The reaction Ru(acac)3 → Ru(acac)2* + acac* (Ru(acac)3 = tris(acetylacetonato)ruthenium) on bare Ru(0001) (1.57 nm² cell) was studied in optB88-vdW//r2SCAN+rVV10 (remark: r2SCAN+rVV10 missed its lab check on barriers; a higher saddle may lie on the way), where its apparent activation energy relative to the separated reactants equals -2.91 eV.
The reaction F* + MoO2Cl2 → MoO2FCl2* (bound by one of its O in the place of that F) on F-covered TiN(111) with all sites of the next N plane occupied by F (0.93 nm² of surface per supercell) was studied in r2SCAN+rVV10 (remark: this method missed its lab check on barriers; a higher saddle may lie on the way; the saddle may be that of another motion), where its apparent activation energy relative to the separated reactants equals -0.74 eV.
Within optB88-vdW//r2SCAN+rVV10, the reaction O-H* + Ru(acac)2(CO)2 → O-Ru(acac)(CO)2* + Hacac (Ru(acac)2(CO)2 = bis(acetylacetonato)dicarbonylruthenium) at a full inhibitor layer of (dimethylamino)trimethylsilane (bound by SiMe3(NMe2) + H* → SiC3H9* + C2H7N; 0.7 per nm²) on methylated a-SiO₂ slab modeling SiOCH, bearing 2.8 Si-CH₃ groups and 1.4 OH groups per nm² (1.45 nm² of surface per supercell) (remark: not checked against measurements; from a constrained structure, not a true saddle; one patch of a glass that a learned potential made; the slab may have a lower form; the top may be a constrained point on the way into the layer) is found to have an apparent activation energy relative to the separated reactants of 0.40 eV and a transition-state energy difference between the inhibited and uninhibited surfaces (inhibited − uninhibited, each at its best site) of 0.43 eV.
The reaction Al(iBu)3 → C12H26Al* + H* (by C-H scission; Al(iBu)3 = triisobutylaluminium) at a full inhibitor layer of butanethiol (bound by BuSH → C4H9S* + ½ H2; 5.9 per nm²), less one molecule per cell, on clean (110) facet of Mo (1.54 nm² of surface per supercell) was studied in rev-vdW-DF2//r2SCAN+rVV10 (remark: not checked against measurements; an unconfirmed saddle), where its apparent activation energy relative to the separated reactants equals 0.91 eV, its energy barrier with respect to the adsorbed state equals 1.55 eV and its transition-state energy difference between the inhibited and uninhibited surfaces (inhibited − uninhibited, each at its best site) equals 3.04 eV.
Within rev-vdW-DF2//r2SCAN+rVV10, the reaction [C4H9S]* + Ru(EtCp)2 → EtCp* + [C4H9S]Ru(EtCp) (Ru(EtCp)2 = bis(ethylcyclopentadienyl)ruthenium) at a full inhibitor layer of butanethiol (bound by BuSH + OH* → C4H9S* + H2O; 5.8 per nm²) on hydroxylated hexagonal La2O3(0001), with 10.0 OH per nm² (1.20 nm² cell) (remark: not checked against measurements; from a constrained structure, not a true saddle; the slab has a lower form; the surface has many forms, and lower ones may exist) is found to have an apparent activation energy relative to the separated reactants of 10.38 eV.
Within optB88-vdW//r2SCAN+rVV10, the reaction Hf(NMe2)4 → C8H23HfN4* + H* (by C-H scission; Hf(NMe2)4 = tetrakis(dimethylamido)hafnium) at a full inhibitor layer of (tert-butyl)(dimethylamino)dimethylsilane (bound by SiMe2(tBu)(NMe2) → SiC8H20N* + ½ H2; 2.0 per nm²), less one molecule per cell, on bare W(110) (1.48 nm² cell) (remark: not checked against measurements; an unconfirmed saddle) is found to have an apparent activation energy relative to the separated reactants of -0.60 eV, an energy barrier with respect to the adsorbed state of 0.38 eV and a transition-state energy difference between the inhibited and uninhibited surfaces (inhibited − uninhibited, each at its best site) of 2.33 eV.
Within r2SCAN+rVV10, the reaction MoCl5 → MoCl4* + Cl* at a full inhibitor layer of pyridine (bound by pyridine → C5H4N* + ½ H2; 4.2 per nm²), less one molecule per cell, on bare Pt(111) (1.67 nm² cell) (remark: not checked against measurements; an unconfirmed saddle; the inhibitors move aside, over an unknown barrier) is found to have an apparent activation energy relative to the separated reactants of -2.30 eV, an energy barrier with respect to the adsorbed state of 0.11 eV and a transition-state energy difference between the inhibited and uninhibited surfaces (inhibited − uninhibited, each at its best site) of 0.80 eV.
Within optB88-vdW//r2SCAN+rVV10, the reaction Hf(NMe2)4 → HfC8H24N4(H)* (in which the surface's O-H bond parts, with what it took from the surface in brackets; Hf(NMe2)4 = tetrakis(dimethylamido)hafnium) at a full inhibitor layer of 1-hexyne (bound by BuCCH + OH* → C6H9* + H2O; 5.0 per nm²), less one molecule per cell, on OH-terminated amorphous HfO₂ (6.7 OH nm⁻²) (1.19 nm² of surface per supercell) (remark: not checked against measurements; from a constrained structure, not a true saddle; one patch of a glass that a learned potential made; the top may be a constrained point on the way into the layer) is found to have an apparent activation energy relative to the separated reactants of -0.71 eV.
Within rev-vdW-DF2//r2SCAN+rVV10, the reaction HfCl4 → HfCl4* (between the inhibitors) at a full inhibitor layer of 3-hexyne (bound by hexyne → C6H9* + ½ H2; 3.2 per nm²), less one molecule per cell, on bare cubic TaN(100), distorted (1.54 nm² cell) (remark: not checked against measurements; its electronic state is in doubt; the ideal slab's distortion is peculiar to this cell; the top may be a constrained point on the way into the layer) is found to have an apparent activation energy relative to the separated reactants of -0.25 eV and an energy barrier with respect to the adsorbed state of 0.70 eV.
Within optB88-vdW//r2SCAN+rVV10, the reaction Ru(tmm)(CO)3 → Ru(CO)3* + tmm* (Ru(tmm)(CO)3 = tricarbonyl(trimethylenemethane)ruthenium) at a full inhibitor layer of 2,2,6,6-tetramethyl-3,5-heptanedione (enol) (bound by Hthd → C11H19O2* + ½ H2; 1.3 per nm²) on clean (111) facet of Cu (1.48 nm² of surface per supercell) (remark: not checked against measurements; a higher saddle may lie on the way; from a constrained structure, not a true saddle; the inhibitors move aside, over an unknown barrier; the top may be a constrained point on the way into the layer) is found to have an apparent activation energy relative to the separated reactants of 0.24 eV and a transition-state energy difference between the inhibited and uninhibited surfaces (inhibited − uninhibited, each at its best site) of 0.35 eV.
The reaction O-H* + Ru(EtCp)2 → O-Ru(EtCp)* + EtCpH (Ru(EtCp)2 = bis(ethylcyclopentadienyl)ruthenium) at a full inhibitor layer of butylphosphonic acid (bound by BuPO3H2 → PC4H10O3* + H*; 2.8 per nm²) on wurtzite CoO(0001) with 5.7 bridging OH per nm² (a model of cobalt's native oxide) (1.40 nm² cell) was studied in HSE06-D3(BJ)//r2SCAN+rVV10 (remark: not checked against measurements; an unconfirmed saddle), where its apparent activation energy relative to the separated reactants equals 3.63 eV, its energy barrier with respect to the adsorbed state equals 4.60 eV and its transition-state energy difference between the inhibited and uninhibited surfaces (inhibited − uninhibited, each at its best site) equals 2.46 eV.
Within ωB97M-V//r2SCAN+rVV10, the reaction [C6H6N]H* + Hf(NMe2)4 → [C6H6N]Hf(NMe2)3* + HNMe2 (Hf(NMe2)4 = tetrakis(dimethylamido)hafnium) at a full inhibitor layer of aniline (bound by aniline → aniline*; 0.9 per nm²) on amorphous Al2O3 with 7.2 F per nm² (1.11 nm² cell) (remark: not checked against measurements; an unconfirmed saddle; one patch of a glass that a learned potential made; the slab has a lower form) is found to have an apparent activation energy relative to the separated reactants of -0.96 eV and an energy barrier with respect to the adsorbed state of 0.80 eV.